First-principles data

crystal & symmetry & theory & result \\
\hline
lanthanum manganese gallium germanide (La₂Mn₂GaGe₃) & I4̄m2 & DFT-r2SCAN & average volume per atom 21 Å³/atom \\
potassium gold antimonide (K₂AuSb) & Cmcm & DFT-r2SCAN & formation energy from the elements -0.6 eV/atom \\